Computed values

At the PBEsol level, ScPt2Cu in I4/mmm shows a ΔEf of -0.85 eV per atom.
At the MS0 level, La2YMg in Pmmm shows a ΔEf of 0.00 eV per atom.
At the r²SCAN+D3(BJ)-ATM+SOC level, rhombohedral Sn3S3Se2Te in R3, #146 shows a ΔEf of -0.42 eV per atom.
At the PET-OMat-S (machine-learned potential) level, cubic NbCoSi in F-43m, #216 shows a ΔEf of -0.60 eV per atom.
According to WC, SrCl4 in P-1 (remark: doubtful: it includes the strain energy of another functional's geometry) has a ΔEf of -1.53 eV per atom.
At the r²SCAN+SOC level, Li2MgGeSe2S2 in C2 shows a ΔEf of -1.13 eV per atom.
At the PBEsol level, Hf2TaSn in Cmcm shows a ΔEf of -0.24 eV per atom.
At the PET-OMat-S (machine-learned potential) level, tetragonal Sr3CaNi4C4 in I-42m, #121 shows a ΔEf of 0.07 eV per atom.
According to SevenNet-0 (machine-learned potential), monoclinic K2PdO3 in C2/m, #12 has a ΔEf of -0.91 eV per atom.
According to r²SCAN, monoclinic Be2Sn2PAs3 in C2, #5 has a ΔEf of -0.27 eV per atom.
At the r²SCAN level, Ag2GeS3 in Cc shows a ΔEf of -0.31 eV per atom. As measured, Ag2GeS3 (Cmc21) has a formation enthalpy of -198 kJ/mol (298 K, EMF).
At the r²SCAN+SOC level, K4Na2PAs in P-6m2 shows a ΔEf of -0.46 eV per atom.